A tellurium-vacancy complex (V_Si–Te_Si) in Si (charge 0, spin 1, about C3v symmetry, nucleus: Te with 3 Si at 2.60 Å, part of the defect, 3.53 Å from the atom with the most spin) was studied in r2SCAN on HSE06 geometries (remark: the ground state is unsure; the isotropic part lacks core polarization; in a test radical the isotropic part was over 25% off the all-electron value), where its isotropic ¹²⁵Te hyperfine coupling a equals 37.8 MHz and its anisotropic ¹²⁵Te hyperfine constant b (A∥ = a + 2b) equals -3.38 MHz.
Within r2SCAN on HSE06 geometries, a complex of a tellurium-on-arsenic substitution and arsenic on the gallium site (Te_As–As_Ga) in gallium arsenide GaAs (charge 0, spin 1/2, about C3v symmetry, nucleus: Te with 3 Ga at 2.63 Å, part of the defect, 3.43 Å from the atom with the most spin) (remark: the isotropic part lacks core polarization; in a test radical the isotropic part was over 25% off the all-electron value) is found to have an isotropic ¹²⁵Te hyperfine coupling a of -85.5 MHz and an anisotropic ¹²⁵Te hyperfine constant b (A∥ = a + 2b) of -13.0 MHz.